Computed values

compound & case & method & remark & result \\
\hline
Gd-doped m-Hf$_{0.5}$Zr$_{0.5}$O$_2$ (P21/c), 6.25 cat% Gd, with 1.56% compensating O vacancies & +1% biaxial strain relative to the polar phase's (001) plane, lowest-energy orientation for this phase, one Hf$_{15}$Zr$_{15}$Gd$_2$O$_{63}$ SQS cell & r2SCAN+rVV10 & not checked against measurements & energy above the polar Pca2_1 film -21.8 meV per formula unit \\
amorphous SiO$_2$ film surface with an areal OH density of 4.1/nm² & reaction O-[C4H12NSi]* + RuCp2 → O-Ru(C5H5)* + [C4H12NSi]C5H5 (RuCp2 = bis(cyclopentadienyl)ruthenium) at a full inhibitor layer of bis(dimethylamino)dimethylsilane (bound by SiMe2(NMe2)2 + H* → SiC4H12N* + C2H7N; 2.1 per nm²), less one molecule per cell,, 1.45 nm² slab cell, gas phase at 10 Pa & transition-state theory on optB88-vdW//r2SCAN+rVV10 & not checked against measurements; a higher saddle may lie on the way; from a constrained structure, not a true saddle; one patch of a glass that a learned potential made; the reference layer relaxed to a lower form; the slab has a lower form; with estimated vibrations & log10 of the net rate per site in s⁻¹ at 150 °C, ignoring competing reactions -34.4; log10 of the net rate per site in s⁻¹ at 250 °C, ignoring competing reactions -27.1; log10 of the net rate per site in s⁻¹ at 350 °C, ignoring competing reactions -22.8 \\